[HSE06@PBE] rhombohedral bismuth sulfide (R-3m): theoretical band gap = 1.1 eV; vs experiment: Bi2S3 (phase not stated): band gap = 1.3 eV (direct, approximate)
[rev-vdW-DF2] orthorhombic ordered In0.5Ga0.5Se0.25Te0.75 (Fmm2) (remark: doubtful: it includes the strain energy of another functional's geometry): ΔEf = -0.3 eV/atom